DFT results

| Compound | Space group | System | Method | Remark | Result | lab value |
|---|---|---|---|---|---|---|
| tetragonal W2V | I4/mmm | Mn atom occupying a vanadium lattice site, 1 in 9 | HSE06 hybrid DFT | - | substitution energy 2.08 eV | - |
| monoclinic TiHfTe4 | P2/m | - | r2SCAN+SOC | - | density of states within about 0.4 eV of the Fermi level 0.394 states/eV per atom | - |
| Ta3Nb2N5 | P-6m2 | neutral N vacancy (next to 6 Nb), 40-atom cell, from the pure elements | r2SCAN+SOC | - | defect formation energy 4.87 eV | - |
| monoclinic Mo2V2S4TeSe3 | Pm | - | rev-vdW-DF2 | - | energy of formation -0.80 eV per atom | - |
| monoclinic Cu5Ni2Co | Pm | neutral antisite Ni on the Co sublattice, 32-atom cell | r2SCAN+rVV10 | - | density of states within about 0.4 eV of the Fermi level 0.664 states/eV per atom; spin polarisation near the Fermi level -49.34 %; net spin moment of the cell 10.05 μB; largest spin moment on one atom 2.052 μB | - |
| SrIr2In2 | I4/mmm | Ge substituting for In, 1 in 10 | DFT (PBEsol) | - | substitution energy -0.47 eV | - |
| tetragonal molybdenum oxide tetrachloride | I4 | - | mTASK | - | theoretical band gap 1.85 eV | - |
| tetragonal PbAgCs2Cl6 | I4/m | neutral antisite Ag on the Pb sublattice, 40-atom cell | DFT (PBEsol) | - | density of states within about 0.4 eV of the Fermi level 0.218 states/eV per atom | - |
| Hf4ZnGaN2 | P-6m2 | - | r2SCAN meta-GGA | - | lattice constant a 3.215 Å; lattice constant c 13.79 Å | - |
| PbTe | P63/mmc | (11-20) surface, 9.0 Å film | r2SCAN meta-GGA | - | theoretical smallest direct gap 1.295 eV | bulk PbTe (rocksalt, Fm-3m): smallest direct gap = 0.32 eV (300 K, direct) |
| In3Al2P4As | Imm2 | - | DFT (PBEsol) | without LO-TO splitting | top optical phonon 416 cm⁻¹ | - |
| V4Rh5 | I4/mmm | - | r2SCAN meta-GGA | - | energy of formation -0.35 eV per atom | - |
| Cd2AlBiO6 | R3 | Ag substituting for Cd (site 2 of 2), 1 in 8 | r2SCAN+D3(BJ)-ATM | - | substitution energy 3.30 eV | - |
| tetragonal Al2CuHf | P4/mmm | vanadium atom occupying a Hf lattice site, 1 in 8 | r2SCAN meta-GGA | - | substitution energy 0.78 eV | - |
| orthorhombic In5TaTi6 | Cmmm | Sn atom occupying an In lattice site (site 1 of 3), 10% Sn | BEEF-vdW | - | density of states within about 0.4 eV of the Fermi level 0.994 states/eV per atom | - |
| hexagonal Co12Hf2P7 | P-6 | neutral vacant P site (site 1 of 3), 42-atom cell, from the pure elements | r2SCAN meta-GGA | - | defect formation energy 2.78 eV | - |
| Co2B | I4/mmm | - | HSE06 hybrid DFT | - | theoretical band gap 0.00 eV | Co2B (I4/mcm): band gap = 0 eV (a metal, no gap) |
| orthorhombic CuLaCaSe2Te | Cmcm | As atom occupying a Te lattice site, 1 in 6 | DD-RSH-CAM | doubtful: the k-mesh, or the interpolation on it, may be too coarse | theoretical widest gap near the Fermi level 0.953 eV; net spin moment of the cell 1 μB; largest spin moment on one atom 0.248 μB | - |
| wolframite-type ScTaO4 | P2/c | Ru substituting for Sc, 1 in 4 | DFT (PBEsol) | - | substitution energy 8.02 eV | - |
| hexagonal In3NiCa3Ge2 | P-62m | (10-10)-oriented surface, 6.3 Å film | HSE06 hybrid DFT | - | density of states within about 0.2 eV of the Fermi level 0.651 states/eV per atom | - |
| trigonal AlAg | P3m1 | Zn atom occupying an Al lattice site (site 1 of 3), 16.7% Zn | LAK | - | density of states within about 0.4 eV of the Fermi level 0.307 states/eV per atom | - |
| orthorhombic CaSr4Ba | Amm2 | - | PET-OMAD-S (machine-learned potential) | - | volume 51.1 Å³ per atom | - |
| hexagonal Cu4Ti3Ge2 | P-62m | (10-10)-oriented surface, 5.3 Å film | r2SCAN meta-GGA | - | density of states within about 0.2 eV of the Fermi level 0.915 states/eV per atom | - |
| Cu17In2 | R-3m | Pd substituting for Cu (14-fold site), 1 in 34 | r2SCAN meta-GGA | - | substitution energy -0.67 eV | - |
| triclinic Sn3AuSr3 | P-1 | neutral He at an interstitial site, 28-atom cell | r2SCAN meta-GGA | - | density of states within about 0.4 eV of the Fermi level 0.274 states/eV per atom | - |
| trigonal Ag2CaS2 | P-3m1 | - | r2SCAN meta-GGA | - | theoretical band gap 1.28 eV | - |
| monoclinic Cu9Ag2AlNi3 | Cm | - | HISS | - | theoretical band gap 0.00 eV | - |
| hexagonal VW3Se8 | P-6m2 | I atom occupying a Se lattice site (site 3 of 4), 1 in 24 | DFT-LDA | - | density of states within about 0.4 eV of the Fermi level 0.257 states/eV per atom; spin polarisation near the Fermi level -9.46 %; net spin moment of the cell 1.516 μB; largest spin moment on one atom 0.543 μB | - |
| Ga6PSb5 | C2 | - | HSE06 hybrid DFT | - | theoretical band gap 0.84 eV | - |
| orthorhombic GaZn2NO2 | Cmc21 | (100)-oriented surface, 9.6 Å film | DFT (PBEsol) | - | electron affinity 4.25 eV | - |
| Ni2PtCo2 | - | thin film exposing the (001) face, about 8 Å thick ({110} on the underlying tetragonal axes), with Fe for the outermost Co | HISS | - | net moment 1.58 μB per atom | - |
| Co5Si | P4/mmm | (110) surface, 9.1 Å film | r2SCAN meta-GGA | - | surface energy 2.12 J/m² | - |